First-principles data

Compound, Space group, Case, Functional, dNN(O–Se) at q = 0 [Å], dNN(O–Zn) at q = -2 [Å]
zinc-blende SeZn, "F-43m, #216", O interstitial (O(i)), HSE, 1.75, 2.00